Crystal  Space group  Case  Theory  Remark  Result
TiN (titanium nitride)  Fm3̄m, No. 225  close-packed B-type step (triangular microfacet) on the N-terminated (111) surface, unreconstructed single-layer step, vicinal (332) surface, terrace width 13.8 Å, second most stable edge termination in PBEsol at mid-range chemical potentials, lowest-coordinated atom N (CN 2), 0.33 excess N atoms per period relative to bulk and terraces  RPBE on rescaled PBEsol geometries  the same calculation in r2SCAN+rVV10 missed its lab check; a single point with large forces left, so relaxing it would change the energy; may include a rearrangement that the flat terrace's cell can't make; the unreconstructed terrace may be unstable against steps  step formation energy per period (chemical potentials midway between the pure elements' limits) 1853 meV; step formation energy per length (chemical potentials midway between the pure elements' limits) 612.1 meV/Å; step formation energy per period (Ti-rich, at pure Ti's chemical potential) 2364 meV; step formation energy per period (N-rich, at pure N's chemical potential) 1341 meV
P on Se's site in free-standing monolayer WSSe (Janus 2H)  -  -  r2SCAN+rVV10  not checked against measurements  formation energy when neutral (from black P and solid Se) 1.50 eV
pyrrole adsorbed on bare β-Mo2N(001)  -  molecular adsorption, coverage 0.69 nm⁻²  rev-vdW-DF2  the same calculation in r2SCAN+rVV10 missed its lab check; the surface is metastable, as it has a lower form  adsorption energy (negative if bound) -1.87 eV
polar orthorhombic (Pca21) HfO₂ with Fe on 18.8% of the cation sites and compensating vacancies on 4.69% of the O sites  -  unstressed, a single quasi-random Hf₂₆Fe₆O₆₁ supercell, uniform P reversal in which polar and spacer layers trade places  PBEsol  the same calculation in r2SCAN+rVV10 missed its lab check; an electronic state is unsure; real films switch at far lower fields  intrinsic coercive field from the path's steepest slope (forward) 9.3 MV/cm; intrinsic coercive field from the path's steepest slope (backward) 5.7 MV/cm
amorphous fluorinated silicon oxide (SiOF) with 7 at.% fluorine (simulation cell Si₃₆F₈O₆₈)  -  reaction Si-F + NH3 → Si-NH2 + HF of one molecule with one Si-F bond, one 1.58 Å bond sampled as typical, leaving F initially bonded to 1 Si, attacked Si lying 1.58 Å from its F neighbour and 1.61, 1.61 and 1.61 Å from its three O neighbours  r2SCAN+rVV10  not checked against measurements; the glass is a bond-switching model  energy of the molecule beside the bond before it reacts (relative to the free gas and the empty glass) -0.55 eV
In segregant at the O-terminated Cu(111)/SiO₂(0001) coincidence interface (SiO₂ as α-quartz)  -  substituting for Cu 1.4 Å from the interface plane, one solute atom per 0.66 nm², matched at 4:1 surface cells, rotated by 0°, SiO₂ strained by 2.8% and 2.8%  r2SCAN  not checked against measurements; an idealized interface, with no sites tried inside the SiO2  segregation energy from a substitutional site in bulk Cu (negative if bound) -0.17 eV
amorphous In-Ga-Zn oxide (In:Ga:Zn = 1:3:2)  -  O atom (neighbours Ga at 1.92 Å (which has 3 O), Zn at 2.01 Å (5 O), Zn at 2.07 Å (4 O), In at 2.26 Å (6 O); 3.02 Å from the defect) at an O vacancy holding one H (charge 0; as H on metal; the missing O was bonded to 1 In, 1 Ga and 1 Zn; nearest metals Zn at 1.8 Å, Ga at 1.8 Å, In at 2.5 Å, Ga at 3.1 Å and Zn at 3.2 Å)  r2SCAN  a learned potential made the glass; this form is never the stable one in HSE06  net s spin on the atom (in its PAW sphere) 0.007 electrons; net p spin on the atom (in its PAW sphere) 0.050 electrons
YF₃ surface with (010) orientation  -  reaction YH* + F* + H2(g) → YH2* + HF(g) at a top Y atom (originally bonded to 8 F), surface unit cell of 1.66 nm²  r2SCAN+rVV10  not checked against measurements  reaction energy of the ligand's uptake 2.46 eV